{"compound": "thermal ALD of Ru on Ru(0001) from Ru(chd)(CO)3, then chd", "system": "doses: 10 Pa for 2 s then 100 Pa for 10 s, with 5 s purges, chd: 1,3-cyclohexadiene", "method": "a mean-field microkinetic model on rev-vdW-DF2 (worse than guessing on published processes)", "remark": "this model missed its lab check; the model has no sink for the precursor's carbon, so any that stays limits growth; by-products leave only because the model's crowding weakens their binding; unlimited, CVD-like growth from an endless supply of gas, with solid C favoured", "net Ru GPC at 200 °C [atoms/nm²]": 11, "net Ru GPC at 300 °C [atoms/nm²]": 310}
{"compound": "monoclinic ZrO2", "space_group": "P21/c", "system": "Ga on Zr's site next to Nb on Zr's site, charge +1, spin 1/2, about C1 symmetry, nucleus: Nb with 7 O at 1.93 to 2.31 Å, part of the defect, 4.1 Å from the atom with the most spin", "method": "HSE06", "remark": "transition-metal guests' couplings missed their lab check; a lower, rearranged state exists", "A_iso(⁹³Nb) [MHz]": 0.82, "dipolar ⁹³Nb hyperfine coupling T (A∥ = A_iso + 2T) [MHz]": 0.34}
{"compound": "wurtzite GaN", "space_group": "#186", "system": "Ga-P pair (Ga_{i}–P_{N}), spin magnetic moments of 1 and 0 μB in charge states +2 and +1, respectively", "method": "HSE06", "remark": "one charge is never the lowest (negative U)", "ε(2+/+) − Ev [eV]": 1.87, "Ec − ε(2+/+) [eV]": 1.35}
{"compound": "AlH(CH3)2 on Al/Ir-terminated IrAl(110) with 7.8 preadsorbed CH3 per nm²", "system": "periodic surface cell of 1.02 square nanometres", "method": "optB88-vdW//rev-vdW-DF2", "remark": "the same calculation in rev-vdW-DF2 missed its lab check on clean surfaces; an adsorbed state may be short-lived", "E_ads (negative if bound) [eV]": -0.60}
{"compound": "vacancy of Pt beside an adatom of H in free-standing monolayer 1T-PtSe2", "method": "r2SCAN+rVV10 + SOC", "remark": "depends on the cell's size; an unsure charge correction; such values missed their lab check", "ε(2+/+) − Ev [eV]": -0.94, "Ec − ε(2+/+) [eV]": 2.33, "(+2/+1) charge transition level relative to the vacuum level [eV]": -6.69}
{"compound": "HfZrO4", "space_group": "Pc", "system": "Ga on Hf's site next to W on Hf's site, polar orthorhombic phase, Hf and Zr in alternate (001) planes, charge -2, spin 3/2, about C1 symmetry, nucleus: Zr with 7 O at 2.04 to 2.25 Å, 3.43 Å from the atom with the most spin", "method": "PBEsol on HSE06 geometries", "remark": "hardly checked against measurements for such a metal; the isotropic part lacks core polarization", "Zr-91 spin-dipolar hyperfine constant A_dip (A∥ = A_iso + 2A_dip) [MHz]": 0.29}
{"compound": "tetragonal SrTiO3", "space_group": "I4/mcm", "system": "Pd on Ti's site, charge -1, spin 1/2, about C1 symmetry, nucleus: Sr with 12 O at 2.56 to 2.90 Å, 3.39 Å from the atom with the most spin", "method": "r2SCAN on HSE06 geometries", "remark": "some of the distortion may be the host's own", "N↑ − N↓ in the atom's Voronoi cell [electrons]": -0.001}
{"compound": "wurtzite AlN", "space_group": "#186", "system": "Sc-Ca pair (ScAl–CaAl), charge 0, spin 1/2, about C1 symmetry, nucleus: Al with 4 N at 1.85 to 1.90 Å, 1.9 Å from the atom with the most spin", "method": "PBEsol on HSE06 geometries", "²⁷Al CQ [MHz]": 4.86, "N↑ − N↓ in the atom's Voronoi cell [electrons]": -0.002}
{"compound": "aqueous cleavage of the Si-Si bond of SiF3-SiH2CH3 (a cluster model of carbon-doped silicon) by F⁻", "system": "associative pathway, 3 additional explicit waters, etchant concentration 1 mol/L", "method": "r2SCAN-D4/SMD//B3LYP-D4", "remark": "this method missed its lab check", "Gibbs energy change from the separated reactants to the first intermediate (adduct) at 25 °C [kJ mol⁻¹]": -17.1, "ΔG‡(TS2) with respect to the separated reactants for Si–O bond formation at 25 °C [kJ mol⁻¹]": 6.9, "Gibbs free energy of the second intermediate (adduct) relative to the separated reactants at 25 °C [kJ mol⁻¹]": 2.5, "Gibbs energy of the third transition state relative to the separated reactants (Si-Si breaks and H transfer, 25 °C) [kJ/mol]": 67.8, "relative free energy of the product complex (PC) at 25 °C, with the sum of the isolated reactants set to zero [kJ mol⁻¹]": -132.0}
{"compound": "reaction NiCp(NO)* → Ni(cyclo[CCHCHCHCH])(NO)* + H* on Ni/Si-terminated NiSi(111) precovered with 2.6 N(CH3)2 per nm²", "system": "periodic surface cell of 1.16 square nanometres", "method": "rev-vdW-DF2", "remark": "this method missed its lab check on clean surfaces' barriers; the layer rearranges into a higher form than its reference, and a lower one may exist; an adsorbed state may be short-lived; a lower path may have been missed", "forward barrier Ea,fwd, referenced to the adsorbed reactant [eV]": 1.63}
{"compound": "baddeleyite-type HfO2", "system": "Cu-N pair (Cu_{i}–N_{O}), net charge -1, electron spin 1/2, host O site with 4 bonds to Hf averaging 2.20 Å, symmetry close to C1", "method": "r2SCAN on HSE06 geometries", "remark": "this charge is never the stable one", "total spin population on the Cu atoms [electrons]": 0.27, "total spin population on the Hf atoms [electrons]": 0.38, "total spin population on the N atoms [electrons]": 0.01, "total spin population on the O atoms [electrons]": 0.35}
{"compound": "bond scission Si2H6* → SiH3SiH2* + H* on Ru/Si-terminated CsCl-structure RuSi(110) bearing 2.1 coadsorbed trimethylenemethane per nm²", "system": "0.97 nm² cell, tmm: trimethylenemethane", "method": "harmonic transition-state theory on r2SCAN+rVV10//rev-vdW-DF2", "remark": "the same calculation in rev-vdW-DF2 missed its lab check on clean surfaces' barriers", "log10(sr) at 300 °C, with sr the reactive sticking coefficient without blocking by the layer": 0.0}
{"compound": "wurtzite AlN (0001) slab model (space group P63mc, 7 cation layers, no substrate)", "system": "2 × 2, OH⁻ and H⁺ adsorbed on the positive and negative faces respectively, 3 of each per cell, 1 In for Al per 33 Å² cell in the outermost cation layer on the positive side", "method": "one-shot HSE06 on r2SCAN+rVV10 orbitals and geometries", "remark": "not checked against measurements; sensitive to the arrangement of H; the k-mesh can miss a band edge", "ionization potential of the positively poled surface [eV]": 5.30, "ionization energy of the negative polar surface [eV]": 3.36, "electron affinity (positive polarization face) [eV]": 2.75, "electron affinity of the negative polar surface [eV]": 0.82, "computed bandgap (counting any surface states) [eV]": 2.54}
{"compound": "quartz (SiO2)", "space_group": "#154", "system": "Sn-S pair (SnSi–SO), M_tot = 1 μ_B at q = +3, M_tot = 0 μ_B at q = +2, metastable state at q = +2", "method": "r2SCAN", "remark": "it has rearranged away from the named sites; one charge is never the lowest (negative U); an unsure charge correction; such energies were too low in their lab check", "vertical emission energy for recombination of a conduction band electron with the defect in charge state +3 [eV]": 4.41, "vertical photoionisation energy for hole release from charge state +3 [eV]": 2.20}
{"compound": "pristine Mo(110)", "system": "band of the Ga-C stretch of CH3 bonded to Ga and Mo (one mode per cell) at the reacting site after the step GaMe3 → GaMe2* + Me*, slab model with a cell area of 1.1 nm²", "method": "PBEsol", "remark": "not checked against measurements; the product may have lower forms", "surface-normal component of the infrared intensity per cell [km/mol]": 1.1}
{"compound": "InSb:Si (F-43m, N_Si = 9.0×10²⁰ cm⁻³, 6.25% of Sb sites)", "system": "periodically arranged neutral impurities, cell dimensions from r2SCAN+rVV10 for the undoped crystal, no spin-orbit interaction", "method": "LAK on r2SCAN geometries", "remark": "not checked against measurements", "band velocity at EF normalised to the undoped value after correction for band folding by the dopant array": 0.99, "unfolded spectral weight at the Fermi level [%]": 98, "contribution of silicon orbitals to the band on the Fermi surface (FS) [%]": 3.4, "projected weight of the undoped band on the atom to be replaced, at the Fermi surface [%]": 4.9}